Calculated properties

With DFT-PBE, we obtain for Hg3Ti5O12 [P2] a formation enthalpy of -2.29 eV atom⁻¹. Calculations on rutile-type VF$_2$ with r2SCAN+U yield a formation enthalpy of -3.00 eV atom⁻¹. Calculations on Cu$_2$TiO$_3$ [C2/m] with DFT-HSE06 yield a formation enthalpy of -1.81 eV atom⁻¹. With r2SCAN+rVV10, we obtain for NaTlIn$_2$Se$_4$ [P$\bar{6}$m2] a formation enthalpy of -0.82 eV atom⁻¹. Calculations on LiLaS$_2$ [R$\bar{3}$m] with DFT-r2SCAN yield a formation enthalpy of -2.08 eV atom⁻¹. With rev-vdW-DF2, we obtain for tetragonal BiOCl [P4/nmm] a formation enthalpy of -1.43 eV atom⁻¹. When it is measured, the formation enthalpy is -366.9 kJ/mol (tetragonal, 298 K). With r2SCAN+rVV10, we obtain for BaSbO$_2$(OH)$_3$ [C2/m] a formation enthalpy of -1.76 eV atom⁻¹. Calculations on Rb$_4$Pb$_2$Hf$_3$O$_7$ [P$\bar{1}$] with r2SCAN+rVV10 yield a formation enthalpy of -2.53 eV atom⁻¹. Calculations on tetragonal BaH5Li2Rb [P4/mmm, #123] with DFT-PBE yield a formation enthalpy of -0.38 eV atom⁻¹. With DFT-PBE, we obtain for Ni2NbSn [Fm-3m] a formation enthalpy of -0.20 eV atom⁻¹. With DFT-r2SCAN, we obtain for KNiSnO$_4$ [C2/m] a formation enthalpy of -1.58 eV atom⁻¹. With DFT-r2SCAN, we obtain for Na3VO4 [P63mc] a formation enthalpy of -2.33 eV atom⁻¹. When Na3VO4 (phase not stated) is measured, the formation enthalpy is -1768 kJ/mol, or -2.2904 eV/atom (298 K). With DFT-r2SCAN, we obtain for Tl$_2$CrCl$_4$ [I4/mmm] a formation enthalpy of -1.30 eV atom⁻¹. Calculations on Li$_5$Cr$_2$RuO$_8$ [C2] with DFT-r2SCAN yield a formation enthalpy of -2.09 eV atom⁻¹. Calculations on Cs$_3$SrTlSn$_3$ [Cc] with DFT-r2SCAN yield a formation enthalpy of -0.35 eV atom⁻¹. With r2SCAN+rVV10, we obtain for Ni$_2$V$_2$O$_7$ [P$\bar{3}$1m] a formation enthalpy of -2.11 eV atom⁻¹. Calculations on TlVMo$_3$S$_8$ [P$\bar{6}$m2] with r2SCAN+rVV10 yield a formation enthalpy of -0.96 eV atom⁻¹. With DFT-r2SCAN, we obtain for NaCrH$_4$ [P2$_1$] a formation enthalpy of -0.11 eV atom⁻¹. With r2SCAN+D3, we obtain for Na2(OH)2·H2O [Cm] a formation enthalpy of -1.33 eV atom⁻¹. With DFT-PBE, we obtain for SrCaPtAs [P4/nmm] a formation enthalpy of -0.85 eV atom⁻¹. Calculations on RaCl2 [Fm-3m] with r2SCAN+rVV10 yield a formation enthalpy of -2.96 eV atom⁻¹. With r2SCAN+U+rVV10, we obtain for KCr(C$_2$O$_4$)$_2$·2H$_2$O [C2/m] a formation enthalpy of -1.43 eV atom⁻¹. With DFT-PBE, we obtain for Pd$_6$Pt$_2$Se [Cmmm] a formation enthalpy of -0.07 eV atom⁻¹. With r2SCAN+D4, we obtain for P3N4H2Br7 [Cm] a formation enthalpy of -0.36 eV atom⁻¹.